Formula & Symmetry & Theory & Volume [Å³ per atom] \\
\hline
In3GaTeSe2S & Pm & r2SCAN+D3(BJ) & 29.2 \\
NiTa4 & I4/m & PBEsol & 16.4 \\